Simulation summary

cubic CuBr(110)/tetragonal Si₃Ge(112) [diamond structure (110)] junction; r2SCAN+rVV10 with HSE06 band edges (remark: not checked against measurements); valence offset (film less substrate) -0.83 eV; conduction offset (film less substrate) 0.54 eV
Sr₀.₅Ca₀.₅SnO₃/PbTiO₃ heterojunction grown on Sr₀.₅Ca₀.₅SnO₃(001); a dielectric-dependent hybrid + spin-orbit coupling (remark: this method failed a lab check: barrier for electrons); electron barrier from the first layer into the second -0.437 eV
orthorhombic Ir₃Si₄(100) on an orthorhombic InS(101) substrate; r2SCAN+rVV10 (remark: this method failed a lab check: work of separation); work of separation 1.75 J/m²
Ti₅Te₄ on 3C-SiC(110); DFT-r2SCAN; interface energy 1.73 J/m²
Pu2C3-type Y₂C₃(110) contact to cubic Mg₃P₂(110); r2SCAN+rVV10 with HSE06 band edges (remark: this method failed a lab check: a barrier's change between two metals on one substrate); electron barrier -0.04 eV; hole barrier 2.27 eV
PtSn on GaSb(100); r2SCAN with HSE06 band edges (remark: this method failed its lab check); electron barrier 0.40 eV; hole barrier 0.14 eV
substitutional Sn on Ge or Si sites at the Ge/Si(110) interface, impurity sheet density 1.59×10¹⁴ cm⁻²; DFT-r2SCAN; energy relative to the main interface site (in place of Ge, in the second atomic layer of Ge) 0.01 eV; energy relative to the main interface site (in place of Ge, in the interior of Ge) 0.02 eV
cubic BAs(110) on a SiO₂(001) (I4̄2d) substrate; r2SCAN+rVV10; work of separation 0.74 J/m²; shortest distance across 1.44 Å; interface dipole 0.11 eV
monoclinic TaSe₃(001) on a hexagonal WC(101̄0) substrate; r2SCAN+rVV10; work of separation 1.11 J/m²; shortest distance across 1.94 Å; contact potential 0.19 eV
Zr(0001) on scheelite-type CaWO₄(001); r2SCAN+rVV10 with HSE06 band edges; electron barrier 1.12 eV
Ta on ZnO(0001); r2SCAN with HSE06 band edges (remark: this method failed its lab check); electron barrier -0.61 eV; hole barrier 3.11 eV; vs experiment: Ta on ZnO: Schottky barrier for electrons 0.3 eV (300 K, n-type; average where reported values spread)
NbC on F-terminated diamond(110); r2SCAN with HSE06 band edges (remark: this method failed its lab check); electron barrier 0.28 eV; hole barrier 5.02 eV
LaPd₅ on 3C-SiC(100); DFT-r2SCAN; interface energy 0.76 J/m²
hexagonal YSi₂(112̄0) on a rhombohedral CuGaO₂(011̄2) substrate; r2SCAN+rVV10 (remark: this method failed a lab check: work of separation); work of separation 0.86 J/m²
monoclinic Ga₂O₃(100)/cubic GaN(110) junction; r2SCAN+rVV10 with HSE06 band edges; valence offset (film less substrate) -1.48 eV; conduction offset (film less substrate) -0.32 eV; vs experiment: the interface of Ga2O3 with GaN: conduction band offset 0.1 eV (in size, 298 K, beta-Ga2O3 formed by thermal oxidation of GaN); the interface of GaN with Ga2O3: valence band offset 1 eV (GaN's edge is the higher, electron-beam evaporated Ga2O3, XPS)
a-Sm₀.₆Ti₀.₄O₁.₇ on GaN; r2SCAN with hybrid band edges (remark: a learned potential made the glass; 4f levels left out); hole barrier 0.959 eV
Sn-for-Ga substitution at the Au/β-Ga₂O₃ interface, Au(001) on β-Ga₂O₃(100), impurity sheet density 2.83×10¹⁴ cm⁻²; DFT-HSE06 (remark: a lone dopant may differ; an idealized interface; the same calculation in r2SCAN failed its lab check on Si and Ge); electron barrier 0.97 eV; hole barrier 3.21 eV
A15 W(111) contact to cubic Cs₂SnCl₆(111); r2SCAN+rVV10 with HSE06 band edges (remark: this method failed a lab check: a barrier's change between two metals on one substrate); electron barrier -0.08 eV; hole barrier 4.00 eV
orthorhombic TiSi(001) on a rhombohedral Bi₂GeTe₄(0001) substrate; r2SCAN+rVV10 (remark: this method failed a lab check: work of separation); work of separation 0.81 J/m²
CuAu(101) on TiO₂(101) (rutile type); r2SCAN+rVV10 (remark: this method failed a lab check: a work of adhesion's change between two substrates); work of separation 0.87 J/m²; work of adhesion (at most twice the metal's surface energy) 0.87 J/m²; contact angle 112 degrees
Al₀.₀₆₂₅Ga₀.₉₃₇₅As₀.₁₈₇₅Sb₀.₈₁₂₅/GaAsSb (Sb fraction 0.5) heterojunction grown on In₀.₅Al₀.₅As(110); HSE06 + spin-orbit coupling; electron barrier from the first layer into the second -0.244 eV; hole barrier from the first layer into the second 0.316 eV; theoretical first layer's gap 0.673 eV; theoretical second layer's gap 0.744 eV
largely disordered Be3Al on amorphous HfSiO4 with 2 O/nm² between them; DFT-r2SCAN (remark: a learned potential made the glass; this method failed its lab check); effective work function 4.052 eV
B2 TbZn(100) contact to orthorhombic Sr₃Sn₂O₇(100); r2SCAN+rVV10 with HSE06 band edges (remark: this method failed a lab check: a barrier's change between two metals on one substrate; 4f levels left out); electron barrier -0.30 eV; hole barrier 4.43 eV
face-centered cubic Al(110) on a rhombohedral LaAlO₃(101̄4) substrate; r2SCAN+rVV10; shortest distance across 1.77 Å; interface dipole 0.31 eV
hexagonal BaNiO₃(101̄0) on a trigonal CaMg₂Sb₂(101̄1) substrate; r2SCAN+rVV10; work of separation 0.99 J/m²; shortest distance across 2.03 Å; interface dipole -1.50 eV
body-centered cubic Ta(110) on a rhombohedral B(101̄1) substrate; r2SCAN+rVV10; shortest distance across 2.12 Å; interface dipole 0.54 eV
orthorhombic perovskite YScO₃(100) on a cubic BP(110) substrate; r2SCAN+rVV10; work of separation 1.78 J/m²; shortest distance across 1.47 Å; interface dipole -2.10 eV
Fm-3m NaBr(110) on F-43m BeS(110); r2SCAN+rVV10; work of separation 0.30 J/m²; shortest distance across 2.48 Å; interface dipole -1.95 eV
Fd-3m MgAl2O4(110) on Im-3m Mo(110); r2SCAN+rVV10 (remark: this method missed its lab check); static permittivity of the film along the normal 7.92
Ta3Y on amorphous HfO2; DFT-r2SCAN (remark: a learned potential made the glass); work function of the parted electrode 2.938 eV; unrelaxed work of separation 3.251 J/m²
orthorhombic AlInN₂(010) [wurtzite (10-10)]/orthorhombic SrGd₂O₄(101) junction; r2SCAN+rVV10 with HSE06 band edges (remark: 4f levels left out); valence offset (film less substrate) 1.68 eV; conduction offset (film less substrate) -0.90 eV
cubic CsPbBr₃(110)/orthorhombic AlInN₂(100) [wurtzite (11-20)] junction; r2SCAN+rVV10 with HSE06 band edges; valence offset (film less substrate) 1.40 eV